DFT results

compound  symmetry  case  theory  remark  ΔE_f [eV]
ZrV4Ru5  P4/mmm  neutral Zr vacancy, 40-atom cell, from the pure elements  r2SCAN+rVV10  -  3.29
InGa5P4As2  Pm  neutral Ga vacancy (site 3 of 5), 24-atom cell, from the pure elements  vdW-DF-C09  doubtful: it includes the strain energy of another functional's geometry  2.51